DFT results

## clean Ru(0001), band of the antisymmetric Ru-N stretch of NH bonded to three Ru (2 modes per cell) at the reacting site after the step NH2* → NH* + H* (earlier: NH2 is adsorbed alone), slab model with a cell area of 1.0 nm²
GGA-PBEsol results
remark: the product may have lower forms
average bond length for the stretching mode: 1.997 Å